otherwise clean GaAs(111)A (2×2), reaction C(CH3)3* → H* + CH2C(CH3)2(g) (β-hydride elimination; the group's β H atom goes to a surface As atom that is bonded to its site) at two bonded surface atoms (Ga-C(CH3)3 and bare As), 1.66 nm² cell by r²SCAN+rVV10 -> TS distance between the H and As atoms that become bonded 1.59 Å, R(C-H) in the transition-state geometry, bond broken 1.82 Å, TS bond length of the shorter of the two Ga–C bonds that are cleaved 2.10 Å, transition-state interatomic distance of the Ga–C bond broken in the reaction, larger of two values 2.88 Å, lower bound on the magnitude of the imaginary frequency at the transition state 765 cm^-1